Computed values

crystal, system, theory, Hirshfeld charge of the Bi atom (in the second atomic layer) [e], Hirshfeld charge of the Bi atom (in the third atomic layer (between the dimer rows)) [e], Hirshfeld charge of the Bi atom (in the third atomic layer (under a dimer row)) [e], Hirshfeld charge of the Bi atom (in the fourth atomic layer (between the dimer rows)) [e], Hirshfeld charge of the Bi atom (in the fourth atomic layer (under a dimer row)) [e], Hirshfeld charge of the Bi atom (in the sixth atomic layer) [e]
(001)-oriented silicon with a chemisorbed hydrogen adlayer (2×1 reconstruction), "neutral Bi atom on Si's site, 2.36 nm² cell", r2SCAN+rVV10, 0.13, 0.15, 0.15, 0.15, 0.14, 0.14